{"formula": "CoRu₂Sc", "sg": "P4/mmm", "xc": "DFT-PBEsol", "E_form [eV atom⁻¹]": -0.01}
{"formula": "Mg₇BeS₆Se₂", "sg": "P3m1", "xc": "DFT (r2SCAN)", "E_form [eV atom⁻¹]": -1.50}
{"formula": "NbTa₂C₃", "sg": "Cmmm", "xc": "PET-OMat-S (machine-learned potential)", "E_form [eV atom⁻¹]": -0.60}
{"formula": "NaCu2LaSb2", "sg": "P-3m1", "xc": "PET-OMAD-S (machine-learned potential)", "E_form [eV atom⁻¹]": -0.54}
{"formula": "AlIr₂Ti", "sg": "Fm3̄m", "xc": "rVV10", "E_form [eV atom⁻¹]": -0.86}
{"formula": "TiNi5", "sg": "P63/mmc", "xc": "DFT (LDA)", "remark": "doubtful: it includes the strain energy of another functional's geometry", "E_form [eV atom⁻¹]": -0.19}
{"formula": "MnSc₂Mg₂", "sg": "I4/mmm", "xc": "DFT-PBEsol", "E_form [eV atom⁻¹]": -0.03}
{"formula": "Li₂CoMn", "sg": "P4/mmm", "xc": "rVV10", "E_form [eV atom⁻¹]": 0.27}
{"formula": "Ni₂CoMoSi₅", "sg": "Imm2", "xc": "DFT-PBEsol", "E_form [eV atom⁻¹]": -0.38}
{"formula": "PbPt₁₀Ge", "sg": "Pmmm", "xc": "DFT (LDA)", "remark": "doubtful: it includes the strain energy of another functional's geometry", "E_form [eV atom⁻¹]": -0.04}
{"formula": "Al₈Ag₂Ni₃Rh₃", "sg": "P4/mmm", "xc": "WC", "remark": "doubtful: it includes the strain energy of another functional's geometry", "E_form [eV atom⁻¹]": -0.61}
{"formula": "Ni2MoGe2Si4", "sg": "C222", "xc": "DFT-PBEsol", "E_form [eV atom⁻¹]": -0.05}
{"formula": "Zr₃MgO", "sg": "Cmcm", "xc": "r²SCAN+rVV10", "E_form [eV atom⁻¹]": -1.16}
{"formula": "GaZnNi₄N₂", "sg": "P6̄m2", "xc": "PET-OMat-S (machine-learned potential)", "E_form [eV atom⁻¹]": 0.15}
{"formula": "Pd4Al", "sg": "I4/m", "xc": "LAK", "remark": "doubtful: it includes the strain energy of another functional's geometry", "E_form [eV atom⁻¹]": -0.40}
{"formula": "ordered ScP₀.₅Sb₀.₅", "sg": "P6₃/mmc", "xc": "optB88-vdW", "E_form [eV atom⁻¹]": -1.28}